compound, space group, system, method, result, measured
BaMgSbF, "P4/nmm, #129", -, r2SCAN, ρ 4.81 g/cm3; energy relative to the most stable decomposition products -29 meV atom⁻¹; atomization energy per atom 4.00 eV atom⁻¹, -
Cs2Pd3S4, Fmmm, -, r2SCAN, ρ 4.87 g/cm3; energy relative to the most stable decomposition products -103 meV atom⁻¹; atomization energy per atom 3.73 eV atom⁻¹, Cs2Pd3S4 (C2/m): density 4.93 g/cm³ (pycnometry)
ReBe3, "P63/mmc, #194", -, PBE, ρ 9.11 g/cm3; atomization energy per atom 4.83 eV atom⁻¹; electronic density of states at the Fermi level N(EF) 0.44 per eV per atom, -
Cu(AsF6)F, "Imma, #74", -, PBE, ρ 3.14 g/cm3; energy relative to the most stable decomposition products -15 meV atom⁻¹; atomization energy per atom 3.51 eV atom⁻¹, -
K2Mn4GeS3, "Amm2, #38", -, r2SCAN, ρ 3.44 g/cm3; energy relative to the most stable decomposition products 82 meV atom⁻¹; atomization energy per atom 3.63 eV atom⁻¹, -
CuZr3S6, P-31m, no spin, r²SCAN+rVV10, ρ 4.41 g/cm3; atomization energy per atom 5.64 eV atom⁻¹; electronic density of states at the Fermi level N(EF) 0.30 per eV per atom, -
Cd3AsBr3, P-4m2, -, r2SCAN, ρ 4.96 g/cm3; energy relative to the most stable decomposition products 100 meV atom⁻¹; atomization energy per atom 2.09 eV atom⁻¹; electronic density of states at the Fermi level N(EF) 0.02 per eV per atom, -
YCoGa2, Cmmm, -, r2SCAN, ρ 6.73 g/cm3; energy relative to the most stable decomposition products 51 meV atom⁻¹; atomization energy per atom 4.16 eV atom⁻¹; electronic density of states at the Fermi level N(EF) 0.70 per eV per atom, -
cesium oxide, "Fm-3m, #225", -, r²SCAN+rVV10, ρ 5.20 g/cm3; atomization energy per atom 2.60 eV atom⁻¹, "Cs2O (R-3m): density 4.65 g/cm³, cohesive energy 2.58 eV per atom (heats of formation)"
tetragonal BaNi2As2, "I4/mmm, #139", -, r2SCAN, ρ 6.70 g/cm3, -
Mn6Ir2N, "Pmma, #51", -, r2SCAN, ρ 10.32 g/cm3; atomization energy per atom 4.67 eV atom⁻¹; electronic density of states at the Fermi level N(EF) 0.469 per eV per atom, -
Ti2Cu3, "I4/mmm, #139", -, r2SCAN, ρ 6.97 g/cm3; energy relative to the most stable decomposition products 40 meV atom⁻¹; atomization energy per atom 4.31 eV atom⁻¹; electronic density of states at the Fermi level N(EF) 0.53 per eV per atom, -
Cu3PS4, Pmn21, -, r²SCAN+rVV10, ρ 4.29 g/cm3; atomization energy per atom 3.91 eV atom⁻¹, -
Co4S5, I-4, -, r2SCAN, ρ 3.98 g/cm3; energy relative to the most stable decomposition products 180 meV atom⁻¹; atomization energy per atom 4.10 eV atom⁻¹; electronic density of states at the Fermi level N(EF) 0.72 per eV per atom, -
Cs2SrCaBi2, "P-4m2, #115", -, r²SCAN+rVV10, ρ 4.80 g/cm3; energy relative to the most stable decomposition products 8 meV atom⁻¹; atomization energy per atom 2.71 eV atom⁻¹, -
Cs3LaCl6, "P21/c, #14", -, PBE, ρ 2.96 g/cm3; energy relative to the most stable decomposition products -3 meV atom⁻¹; atomization energy per atom 3.74 eV atom⁻¹, -
TlCdClF2, "P4mm, #99", -, rev-vdW-DF2, ρ 5.72 g/cm3; energy relative to the most stable decomposition products 34 meV atom⁻¹, -
Rb5IO6, "Cm, #8", -, r2SCAN, ρ 4.59 g/cm3; energy relative to the most stable decomposition products -81 meV atom⁻¹; atomization energy per atom 3.13 eV atom⁻¹, -
BaPb, "Cmcm, #63", -, r2SCAN, ρ 6.85 g/cm3; energy relative to the most stable decomposition products -56 meV atom⁻¹; atomization energy per atom 3.22 eV atom⁻¹; electronic density of states at the Fermi level N(EF) 0.28 per eV per atom, -
Bi8B27O36F9, "P1, #1", -, r²SCAN+rVV10, ρ 4.21 g/cm3; energy relative to the most stable decomposition products 49 meV atom⁻¹; atomization energy per atom 6.10 eV atom⁻¹, -
Cs5Co2F12, P4/m, -, r²SCAN+U, ρ 4.27 g/cm3; energy relative to the most stable decomposition products 14 meV atom⁻¹, -
Y2Co3, "Cmce, #64", no spin, r2SCAN, ρ 6.96 g/cm3; atomization energy per atom 4.42 eV atom⁻¹; electronic density of states at the Fermi level N(EF) 1.287 per eV per atom, -
fergusonite yttrium tantalate, "C2/c, #15", -, r2SCAN, ρ 7.54 g/cm3; energy relative to the most stable decomposition products -62 meV atom⁻¹; atomization energy per atom 7.47 eV atom⁻¹, YTaO4 (phase not stated): density 7.5 g/cm³ (Nb-activated phosphor)
Li4P4O8N4H4·4H2O, "P-1, #2", -, r2SCAN, ρ 1.99 g/cm3; energy relative to the most stable decomposition products 64 meV atom⁻¹; atomization energy per atom 4.30 eV atom⁻¹, -
LuZrHgGa2, "P42/mnm, #136", -, PBE, ρ 9.86 g/cm3; energy relative to the most stable decomposition products 67 meV atom⁻¹; atomization energy per atom 3.62 eV atom⁻¹; electronic density of states at the Fermi level N(EF) 0.53 per eV per atom, -
Sc2W5Be4C9, "R-3m, #166", -, r2SCAN, ρ 9.98 g/cm3; energy relative to the most stable decomposition products 132 meV atom⁻¹; atomization energy per atom 6.77 eV atom⁻¹; electronic density of states at the Fermi level N(EF) 0.18 per eV per atom, -
Sr2Mn4GeP3, P4/mmm, -, r2SCAN, ρ 4.70 g/cm3; atomization energy per atom 3.91 eV atom⁻¹; electronic density of states at the Fermi level N(EF) 0.15 per eV per atom, -
SmVO4, P6222, -, r2SCAN, ρ 4.41 g/cm3; energy relative to the most stable decomposition products 116 meV atom⁻¹, -
LiCuCl2, "C2/m, #12", -, r²SCAN+rVV10, ρ 3.16 g/cm3; energy relative to the most stable decomposition products 76 meV atom⁻¹; atomization energy per atom 3.40 eV atom⁻¹, -
Pd9As, C2/m, -, PBE, ρ 11.12 g/cm3; energy relative to the most stable decomposition products 4 meV atom⁻¹; atomization energy per atom 3.79 eV atom⁻¹; electronic density of states at the Fermi level N(EF) 1.34 per eV per atom, -
LiSb(BO3)2, "Pc, #7", -, r2SCAN, ρ 3.67 g/cm3; energy relative to the most stable decomposition products 60 meV atom⁻¹; atomization energy per atom 5.51 eV atom⁻¹, -
TaNb2SiB, "Cmcm, #63", -, PBE, ρ 9.01 g/cm3; energy relative to the most stable decomposition products 103 meV atom⁻¹; atomization energy per atom 7.19 eV atom⁻¹; electronic density of states at the Fermi level N(EF) 0.34 per eV per atom, -